Q: What does HSE06 with spin–orbit coupling give for conduction electrons in rhombohedral potassium magnesium carbonate (R-3m)?
A: The thermopower S with 1e+18 carriers/cm³ at 600 K is -590 uV/K, the thermopower S with 1e+19 carriers/cm³ at 600 K is -392 uV/K, the thermopower S with 1e+20 carriers/cm³ at 600 K is -203 uV/K and the thermopower S with 1e+21 carriers/cm³ at 600 K is -64 uV/K.

Q: What does r2SCAN with spin–orbit coupling give for conduction electrons in monoclinic Bi1 Ca1 La1 O6 Sr1 (Pc)?
A: The thermopower S with 1e+18 carriers/cm³ at 600 K is -635 uV/K, the thermopower S with 1e+19 carriers/cm³ at 600 K is -438 uV/K, the thermopower S with 1e+20 carriers/cm³ at 600 K is -253 uV/K and the thermopower S with 1e+21 carriers/cm³ at 600 K is -112 uV/K.

Q: What does r2SCAN with spin–orbit coupling give for conduction electrons in cubic Ge1 O8 Sr6 (Fm-3m)?
A: The thermopower S with 1e+18 carriers/cm³ at 600 K is -466 uV/K, the thermopower S with 1e+19 carriers/cm³ at 600 K is -272 uV/K and the thermopower S with 1e+20 carriers/cm³ at 600 K is -106 uV/K.

Q: What does HSE06 with spin–orbit coupling give for conduction electrons in monoclinic barium hydroxide (P21/c)?
A: The thermopower S with 1e+18 carriers/cm³ at 600 K is -473 uV/K, the thermopower S with 1e+19 carriers/cm³ at 600 K is -278 uV/K and the thermopower S with 1e+20 carriers/cm³ at 600 K is -110 uV/K.

Task: estimate the HSE06 with spin–orbit coupling result for holes in calcite-type aluminum orthoborate.
Answer: thermopower S with 1e+18 carriers/cm³ at 600 K 756 uV/K, thermopower S with 1e+19 carriers/cm³ at 600 K 558 uV/K, thermopower S with 1e+20 carriers/cm³ at 600 K 361 uV/K and thermopower S with 1e+21 carriers/cm³ at 600 K 182 uV/K

Q: What does HSE06 with spin–orbit coupling give for electrons in Ca2BN2F (Pnma)?
A: The thermopower S with 1e+18 carriers/cm³ at 600 K is -540 uV/K, the thermopower S with 1e+19 carriers/cm³ at 600 K is -347 uV/K, the thermopower S with 1e+20 carriers/cm³ at 600 K is -190 uV/K and the thermopower S with 1e+21 carriers/cm³ at 600 K is -85 uV/K.

Q: What does r2SCAN with spin–orbit coupling give for holes in cubic Li1 Mg2 Tl1 (Fm-3m) (remark: The undoped crystal's own electrons and holes change the coefficient by 10 μV/K or more up to 10²¹ per cm³ at 300 K, up to 10²¹ at 600 K and up to 10²¹ at 900 K, and the second set's often at heavier doping and lower temperature too. Those values, of which some even have their sign reversed, hang on the overlap, and on giving electrons and holes the same relaxation time. r2SCAN can close a real gap. HSE06 gives these bands no gap)?
A: The thermopower S with 1e+18 carriers/cm³ at 600 K is -9 uV/K, the thermopower S with 1e+19 carriers/cm³ at 600 K is -9 uV/K, the thermopower S with 1e+20 carriers/cm³ at 600 K is -8 uV/K and the thermopower S with 1e+21 carriers/cm³ at 600 K is 0 uV/K.

Task: estimate the HSE06 with spin–orbit coupling result for holes in NZP-type CdZr4(PO4)6.
Answer: thermopower S with 1e+18 carriers/cm³ at 600 K 712 uV/K, thermopower S with 1e+19 carriers/cm³ at 600 K 514 uV/K, thermopower S with 1e+20 carriers/cm³ at 600 K 316 uV/K and thermopower S with 1e+21 carriers/cm³ at 600 K 127 uV/K